DFT results

Calculations on monoclinic Ag₃Cd₂O₆P in #12 with r2SCAN yield an electron effective mass m* of 0.33 m_e.
With PBEsol, we obtain for tetragonal GeO₄Si in #82 (+1.8% shear strain between [100] and [001]) an electron effective mass m* of 0.55 m_e.